Simulation summary

PBEsol on rescaled r2SCAN geometries gives a freestanding 0.72-nm-thick (0001)-oriented thin film of tantalum nitride in P-6m2 (thickness 5 atomic layers, two Ta-terminated surfaces, plus an ordered top-side N adlayer, areal density 6.7 at./nm², T = 300 K, I ∥ [11-20]) (remark: not checked against measurements) a Sharvin conductance per unit width of 7.28 G₀/nm, a ballistic Landauer conductance per cross-sectional area G/A of 0.786 ×10¹⁵ S/m², a ballistic conductance per unit area relative to bulk of 16.9 and a relative conductivity σ/σ_bulk (constant-τ approximation, same τ for both) of 15.4.

r2SCAN with HSE06 band edges predicts that lanthanum substituting for aluminum in α-alumina in R-3c has a most positive thermodynamically stable charge state of 1 e and a lowest stable charge state of 0.00 e.